According to r²SCAN+rVV10, a free-standing (112) film of 8 cation layers cut from tetragonal (P42/nmc) ZrO2 (indexed on a 3.6 × 3.6 × 5.2 Å cell, in-plane lattice relaxed, with areas as cut, bare) (remark: not checked against measurements; the film left that phase as it relaxed, and what it became depends on the search) has an excess energy per surface area (mean of both faces, relative to the crystal) of 1.318 J/m² and an energy relative to the bulk monoclinic (P21/c) phase of 441.1 meV per cation.